Simulation summary

DFT (r2SCAN) gives ZrScAg3Hg3 in Pm an electronic DOS in a window of about ±0.4 eV centered on the Fermi energy of 0.570 states/eV per atom and an energy of mixing ΔE_mix (reference states: ZrScHg6 and ZrScAg6, both in space group P-6m2) of -42.80 meV atom⁻¹. Measurements on TiSi (Pnma) find a formation enthalpy of -39.2 kcal/mol (298 K). rev-vdW-DF2 predicts that FeB-type TiSi (remark: doubtful: it includes the strain energy of another functional's geometry) has a formation energy per atom of -0.76 eV per atom.